DFT results

Formula & Symmetry & Theory & Result \\
\hline
orthorhombic K$_{3}$AuSn$_{4}$ & Pmmn & DFT (r2SCAN) & average frequency weighted by the K partial VDOS 89 cm-1; average frequency weighted by the Au partial VDOS 67 cm-1; average frequency weighted by the Sn partial VDOS 99 cm-1 \\
orthorhombic K$_{2}$Li$_{14}$Zr$_{3}$O$_{14}$ & Immm & DFT (r2SCAN) & average frequency weighted by the K partial VDOS 101 cm-1; average frequency weighted by the Li partial VDOS 457 cm-1; average frequency weighted by the Zr partial VDOS 229 cm-1; average frequency weighted by the O partial VDOS 401 cm-1 \\
rhombohedral KClF$_{6}$ & R$\bar{3}$ & DFT (r2SCAN) & average frequency weighted by the K partial VDOS 96 cm-1; average frequency weighted by the Cl partial VDOS 469 cm-1; average frequency weighted by the F partial VDOS 237 cm-1 \\
hexagonal Y$_{3}$AgGeS$_{7}$ & P6$_{3}$ & DFT (r2SCAN) & average frequency weighted by the Ag partial VDOS 109 cm-1; average frequency weighted by the Y partial VDOS 127 cm-1; average frequency weighted by the Ge partial VDOS 214 cm-1; average frequency weighted by the S partial VDOS 243 cm-1 \\
rhombohedral La$_{7}$Mo$_{7}$O$_{30}$ & R$\bar{3}$ & r2SCAN+U & average frequency weighted by the La partial VDOS 121 cm-1; average frequency weighted by the Mo partial VDOS 271 cm-1; average frequency weighted by the O partial VDOS 423 cm-1 \\
Ba3Fe3TaSi2O14 & P321 & r2SCAN+U & average frequency weighted by the Ba partial VDOS 101 cm-1; average frequency weighted by the Fe partial VDOS 270 cm-1; average frequency weighted by the Ta partial VDOS 161 cm-1; average frequency weighted by the Si partial VDOS 577 cm-1; average frequency weighted by the O partial VDOS 442 cm-1 \\
monoclinic CuCo(PO$_{4}$)$_{2}$ & P2$_{1}$/m & r2SCAN+U & mean phonon frequency 487 cm-1; Debye temperature from the mean phonon frequency 934 K; largest phonon band gap 195 cm-1; zero-point vibrational energy 90.6 meV/atom; gravimetric heat capacity at constant volume (298 K) 0.625 kJ/(kg K) \\
monoclinic BaAg$_{2}$SnSe$_{2}$S$_{2}$ & C2 & r2SCAN+rVV10 & average frequency weighted by the Ag partial VDOS 74 cm-1; average frequency weighted by the Ba partial VDOS 77 cm-1; average frequency weighted by the Sn partial VDOS 146 cm-1; average frequency weighted by the Se partial VDOS 134 cm-1; average frequency weighted by the S partial VDOS 221 cm-1 \\
monoclinic InSeS & P2$_{1}$/c & r2SCAN+rVV10 & average frequency weighted by the In partial VDOS 117 cm-1; average frequency weighted by the Se partial VDOS 145 cm-1; average frequency weighted by the S partial VDOS 230 cm-1 \\
triclinic C$_{2}$H$_{7}$N$_{4}$SBr & P$\bar{1}$ & r2SCAN+rVV10 & average frequency weighted by the C partial VDOS 943 cm-1; average frequency weighted by the H partial VDOS 1678 cm-1; average frequency weighted by the N partial VDOS 690 cm-1; average frequency weighted by the S partial VDOS 243 cm-1; average frequency weighted by the Br partial VDOS 75 cm-1 \\
Ge5Si11 & Cm & DFT (r2SCAN) & average frequency weighted by the Ge partial VDOS 192 cm-1; average frequency weighted by the Si partial VDOS 336 cm-1 \\
moganite-type AlPO$_{4}$ & - & DFT (r2SCAN) & average frequency weighted by the Al partial VDOS 485 cm-1; average frequency weighted by the P partial VDOS 666 cm-1; average frequency weighted by the O partial VDOS 540 cm-1 \\
tetragonal Bi$_{2}$NiO$_{6}$ & P4$_{2}$/mnm & r2SCAN+U & average frequency weighted by the Bi partial VDOS 152 cm-1; average frequency weighted by the Ni partial VDOS 214 cm-1; average frequency weighted by the O partial VDOS 407 cm-1 \\
monoclinic Hf(AsO$_{4}$)F & C2/m & DFT (r2SCAN) & average frequency weighted by the Hf partial VDOS 160 cm-1; average frequency weighted by the As partial VDOS 353 cm-1; average frequency weighted by the O partial VDOS 479 cm-1; average frequency weighted by the F partial VDOS 318 cm-1 \\
monoclinic La$_{2}$ScCrS$_{6}$ & P2$_{1}$/c & DFT (r2SCAN) & average frequency weighted by the La partial VDOS 102 cm-1; average frequency weighted by the Sc partial VDOS 214 cm-1; average frequency weighted by the Cr partial VDOS 217 cm-1; average frequency weighted by the S partial VDOS 230 cm-1 \\
monoclinic SbS$_{2}$ & C2/m & r2SCAN+rVV10 & average frequency weighted by the Sb partial VDOS 103 cm-1; average frequency weighted by the S partial VDOS 228 cm-1 \\
hexagonal LaPd$_{2}$Al$_{3}$ & P6/mmm & DFT (r2SCAN) & average frequency weighted by the La partial VDOS 109 cm-1; average frequency weighted by the Pd partial VDOS 106 cm-1; average frequency weighted by the Al partial VDOS 243 cm-1 \\
triclinic Bi$_{2}$FePd$_{3}$O$_{8}$ & P$\bar{1}$ & r2SCAN+U & average frequency weighted by the Bi partial VDOS 95 cm-1; average frequency weighted by the Fe partial VDOS 234 cm-1; average frequency weighted by the Pd partial VDOS 210 cm-1; average frequency weighted by the O partial VDOS 431 cm-1 \\
cubic Ni$_{7}$Si & Fm$\bar{3}$m & DFT (r2SCAN) & average frequency weighted by the Ni partial VDOS 214 cm-1; average frequency weighted by the Si partial VDOS 267 cm-1 \\
Tm$_{2}$V$_{2}$O$_{7}$ pyrochlore & - & r2SCAN+U & average frequency weighted by the Tm partial VDOS 113 cm-1; average frequency weighted by the V partial VDOS 272 cm-1; average frequency weighted by the O partial VDOS 419 cm-1 \\
stannite Cu$_{2}$MgSnSe$_{4}$ & - & DFT (r2SCAN) & mean phonon frequency 150 cm-1; Debye temperature from the mean phonon frequency 287 K; largest phonon band gap 33 cm-1; zero-point vibrational energy 27.8 meV/atom; gravimetric heat capacity at constant volume (298 K) 0.323 kJ/(kg K) \\
Na3Ca2WO6 & C2/m & r2SCAN+U & average frequency weighted by the Na partial VDOS 200 cm-1; average frequency weighted by the Ca partial VDOS 254 cm-1; average frequency weighted by the W partial VDOS 175 cm-1; average frequency weighted by the O partial VDOS 409 cm-1 \\
monoclinic C$_{10}$H$_{22}$MgO$_{2}$ & C2/c & r2SCAN+rVV10 & average frequency weighted by the Mg partial VDOS 301 cm-1; average frequency weighted by the H partial VDOS 1638 cm-1; average frequency weighted by the C partial VDOS 747 cm-1; average frequency weighted by the O partial VDOS 552 cm-1 \\
triclinic Y$_{3}$AuS$_{6}$ & P$\bar{1}$ & DFT (r2SCAN) & average frequency weighted by the Y partial VDOS 137 cm-1; average frequency weighted by the Au partial VDOS 113 cm-1; average frequency weighted by the S partial VDOS 241 cm-1 \\